At the LDA level, GeSc₂TiO₆ [R3, #146] (-1% equibiaxial strain in (0001)) shows a strain along the (0001) plane normal of 1.386 %.

At the MACE-MPA-0 (machine-learned potential) level, Mn₂La₂O₃Se₂ [I4/mmm, #139] (-3% strain applied along the [100] axis) shows an average volume per atom of 18.6 Å^3/atom.